r2SCAN-D4//ωB97X-D3(BJ) predicts that Cl⁻ formation from gaseous NiCl2 by electron-induced ion-pair dissociation, leaving NiCl⁺ (remark: not checked against measurements) has a 0 K thermochemical limit for the reaction of 9.53 eV.

optB88-vdW//rev-vdW-DF2 predicts that Ru(dmbd)(CO) adsorbed on Ru(0001) (dmbd: 2,3-dimethylbutadiene) (remark: the same calculation in rev-vdW-DF2 missed its lab check) has a formation energy relative to Ru(s), CH4(g), H2O(g) and H2(g) of 5.42 eV.